Formula	System	Functional	Result
hydrogen-covered 4H-SiC(0001)	reaction SiHCl(g) + H* → SiH2Cl* (insertion in a surface bond) at a surface Si atom, 0.98 nm² slab cell	r2SCAN+rVV10	interatomic distance of the newly created Si-Si bond in the reaction product 2.42 angstrom; Si-H bond length of the newly formed bond in the product 1.48 angstrom
Si(001)-(2×1):H surface, apart from the reacting sites	reaction SiH2I2(g) → SiH2I* + I* (dissociative adsorption) at the two atoms of one dimer (bare Si and bare Si), 2.36 nm² slab cell	r2SCAN+rVV10	interatomic distance of the newly created Si-Si bond in the reaction product 2.33 angstrom; I-Si bond length of the newly formed bond in the product 2.48 angstrom
H-covered Si(001)-2×1, with one Ge atom just under the site	reaction SiH2(g) + H* → SiH3* (insertion in a surface bond) at a surface Si atom, 2.36 nm² cell	r2SCAN+rVV10	interatomic distance of the newly created Si-Si bond in the reaction product 2.33 angstrom; Si-H bond length of the newly formed bond in the product 1.49 angstrom